Calculated properties

Crystal	Space group	Case	Method	Remark	³¹P Fermi contact hyperfine constant [MHz]	³¹P anisotropic hyperfine coupling constant b (A∥ = a + 2b) [MHz]
zinc-blende gallium monophosphide	-	Cd–Cd defect pair (CdGa–CdGa), charge -1, spin 1/2, about C2v symmetry, nucleus: P with 4 Ga at 2.35 to 2.36 Å, 3.74 Å from the atom with the most spin, mean of 4 alike	HSE06 hybrid DFT	the isotropic part lacks core polarization	7.90	8.08
zinc-blende indium monophosphide	F-43m	H–N defect pair (Hᵢ–N_P), charge 0, spin 1/2, about C3v symmetry, nucleus: P with 4 In at 2.56 to 2.57 Å, 8.77 Å from the atom with the most spin, mean of 6 alike	DD-PBE0 on HSE06 geometries	the isotropic part lacks core polarization	7.53	0.64